DFT results

Within DFT (PBEsol), In$_{2}$Al$_{4}$N$_{3}$As$_{3}$ (P3m1) is found to have a bulk modulus B of 95 GPa.
Within DFT (PBEsol), intermetallic LaZnGa$_{3}$ (I$\bar{4}$m2) is found to have a bulk modulus B of 80 GPa.
ordered Al$_{0.25}$Sc$_{0.25}$In$_{0.5}$N (R$\bar{3}$m) was studied in DFT (PBEsol), where its bulk modulus B equals 204 GPa.
CuAsS (P-3m1) was studied in DFT (PBEsol), where its bulk modulus B equals 82 GPa.
CaMgTi$_{2}$O$_{6}$ (calcium magnesium titanium oxide) (R3) was studied in r2SCAN meta-GGA, where its bulk modulus B equals 160 GPa.
ordered Sr$_{0.5}$Ca$_{0.5}$Co$_{2}$Ge$_{2}$ (Cmmm) was studied in PET-OMat-S (machine-learned potential), where its bulk modulus B equals 80 GPa.
Within DFT (PBEsol), Be2Zn4Se2TeS3 (Cm) is found to have a bulk modulus B of 72 GPa.
RbN$_{3}$ (rubidium nitride) (P4/mmm) was studied in DFT (PBEsol), where its bulk modulus B equals 20 GPa. Experimentally, RbN3 (I4/mcm) has a bulk modulus of 24 GPa.
Within r2SCAN meta-GGA, PbAg$_{2}$Se$_{2}$ (lead silver selenide) (P$\bar{3}$m1) is found to have a bulk modulus B of 57 GPa.
Ca3BPO3 (P63/mmc) was studied in DFT (PBEsol), where its bulk modulus B equals 70 GPa.
intermetallic SrRhNi (Imma) was studied in SevenNet-0 (machine-learned potential), where its bulk modulus B equals 86 GPa.
Sr$_{2}$IrPdN$_{2}$ (strontium iridium palladium nitride) (Pmmm) was studied in MACE-MPA-0 (machine-learned potential), where its bulk modulus B equals 76 GPa.
Within DFT (PBEsol), NaLi$_{2}$Au$_{3}$C$_{6}$ (sodium lithium gold carbide) (R32) is found to have a bulk modulus B of 39 GPa.
Within DFT (PBEsol), CsHgSb (cesium mercury antimonide) (R3m) is found to have a bulk modulus B of 21 GPa.
Mg$_{3}$Cd$_{3}$S$_{4}$Se$_{2}$ (P4mm) was studied in DFT (PBEsol), where its bulk modulus B equals 76 GPa.
Ce$_{3}$GaN (cerium gallium nitride) (Pm$\bar{3}$m) was studied in DFT (PBEsol), where its bulk modulus B equals 82 GPa.